| crystal | symmetry | case | functional | remark | result |
|---|---|---|---|---|---|
| ordered PbGe0.5Sn0.5 | R-3m | - | rev-vdW-DF2 | - | near-Fermi-level density of states (DOS, window half-width ≈ 0.4 eV) 0.248 states/eV per atom |
| BaSrMg2 | P4/mmm | - | DFT (r2SCAN) | - | near-Fermi-level density of states (DOS, window half-width ≈ 0.4 eV) 0.893 states/eV per atom; G_H 11.04 GPa; Young's modulus E in the Hill approximation 27.56 GPa; highest phonon frequency at q = 0 for the cell used in the calculation 168.9 cm^-1; formation energy referenced to the Pmma phases of BaMg and SrMg 9.626 meV per atom; polycrystalline Poisson's ratio ν (Hill average) 0.248 |
| Si2Ge3C | Imm2 | - | revTPSS | - | near-Fermi-level density of states (DOS, window half-width ≈ 0.4 eV) 0.058 states/eV per atom |
| BaRu2P2 | Fmmm | - | MS-B86bl | - | near-Fermi-level density of states (DOS, window half-width ≈ 0.4 eV) 0.339 states/eV per atom |
| Ti6Ta3ZrHf2 | Cmmm | constrained to the Hf2ZrTa3Mn6 lattice | r²SCAN+rVV10 | - | near-Fermi-level density of states (DOS, window half-width ≈ 0.4 eV) 1.302 states/eV per atom |
| Ir3Ru3Ti3CdMg2 | Imm2 | - | WC | - | near-Fermi-level density of states (DOS, window half-width ≈ 0.4 eV) 0.744 states/eV per atom |
| Zn2Pd2Ca | Fmmm | - | DFT (PBEsol) | - | near-Fermi-level density of states (DOS, window half-width ≈ 0.4 eV) 0.354 states/eV per atom |
| WTaZr8 | P-1 | - | hybrid DFT (HSE06) | - | near-Fermi-level density of states (DOS, window half-width ≈ 0.4 eV) 0.969 states/eV per atom; G_H 39.02 GPa; Young's modulus E in the Hill approximation 103.6 GPa; highest phonon frequency at q = 0 for the cell used in the calculation 198.1 cm^-1; polycrystalline Poisson's ratio ν (Hill average) 0.328; polycrystalline longitudinal sound velocity 4.294 km/s |
| NiCoTe4 | P2/m | - | rVV10 | - | near-Fermi-level density of states (DOS, window half-width ≈ 0.4 eV) 0.546 states/eV per atom |
| Pb2ZnBeP2As2 | P1 | - | optPBE-vdW | - | near-Fermi-level density of states (DOS, window half-width ≈ 0.4 eV) 0.115 states/eV per atom |
| ScCo2CSi | Fmm2 | - | DFT (PBEsol) | - | near-Fermi-level density of states (DOS, window half-width ≈ 0.4 eV) 0.537 states/eV per atom; highest phonon frequency at q = 0 for the cell used in the calculation 557.3 cm^-1 |
| ordered TiTa0.5Nb0.5Cu4 | C2/m | -1% isotropic strain within the (010) plane | r²SCAN+SOC | - | near-Fermi-level density of states (DOS, window half-width ≈ 0.4 eV) 0.427 states/eV per atom |
| SbN2S2 | C2/m | - | DFT (LDA) | - | near-Fermi-level density of states (DOS, window half-width ≈ 0.4 eV) 0.337 states/eV per atom; highest phonon frequency at q = 0 for the cell used in the calculation 2361 cm^-1 |
| Ni3MoNb2Ti6 | Cmmm | - | DFT (r2SCAN) | - | near-Fermi-level density of states (DOS, window half-width ≈ 0.4 eV) 1.028 states/eV per atom; highest phonon frequency at q = 0 for the cell used in the calculation 281.2 cm^-1; formation energy referenced to the P4/mmm phases of Ti2NbNi and Ti2MoNi 10.44 meV per atom |
| Pt2HfMgSr | F222 | - | mBEEF | - | near-Fermi-level density of states (DOS, window half-width ≈ 0.4 eV) 0.628 states/eV per atom |
| Co2NiAl | P4/mmm | - | r²SCAN+rVV10 | - | near-Fermi-level density of states (DOS, window half-width ≈ 0.4 eV) 0.701 states/eV per atom; degree of spin polarisation around E_F -61.97 %; max. atomic spin moment m_s 1.672 Bohr magnetons |
| ordered Ba0.25Sr0.75NiSi | I4mm | +1.5% isotropic strain within the (100) plane | DFT (LDA) | - | near-Fermi-level density of states (DOS, window half-width ≈ 0.4 eV) 0.700 states/eV per atom |
| Pd3MoSe8 | R-3 | - | hybrid DFT (HSE06) | - | near-Fermi-level density of states (DOS, window half-width ≈ 0.4 eV) 0.486 states/eV per atom; formation energy referenced to the Pbca phases of PdSe2 and MoSe2 5.604 meV per atom |
| La2Ti4CoIr3 | Amm2 | - | DFT (r2SCAN) | - | near-Fermi-level density of states (DOS, window half-width ≈ 0.4 eV) 0.860 states/eV per atom; highest phonon frequency at q = 0 for the cell used in the calculation 321.6 cm^-1; formation energy referenced to the I4/mmm phases of LaTi2Ir2 and LaTi2Co2 0.187 meV per atom |
| ZrCu2Te3 | C2/m | external pressure of 6 GPa | r²SCAN-L | - | near-Fermi-level density of states (DOS, window half-width ≈ 0.4 eV) 0.129 states/eV per atom |
| In4RuFe3Sc4 | Imm2 | - | DFT (PBEsol) | doubtful: the run may have ended in a false, metastable or unconverged electronic or spin state | near-Fermi-level density of states (DOS, window half-width ≈ 0.4 eV) 0.778 states/eV per atom; degree of spin polarisation around E_F -36.52 %; max. atomic spin moment m_s 1.620 Bohr magnetons; formation energy referenced to the I4mm phases of ScRuIn and ScFeIn 9.298 meV per atom |
| NiBa2Ge | Cm | - | HSEsol | - | near-Fermi-level density of states (DOS, window half-width ≈ 0.4 eV) 0.514 states/eV per atom |
| NbTa2V3C6 | P-3m1 | - | hybrid DFT (HSE06) | - | near-Fermi-level density of states (DOS, window half-width ≈ 0.4 eV) 0.323 states/eV per atom |
| Ru2Mo3Cr | R-3m | - | DFT (r2SCAN) | - | near-Fermi-level density of states (DOS, window half-width ≈ 0.4 eV) 0.715 states/eV per atom; highest phonon frequency at q = 0 for the cell used in the calculation 385.8 cm^-1; formation energy referenced to the Fd-3m phases of Cr2Ru and Mo2Ru 16.90 meV per atom |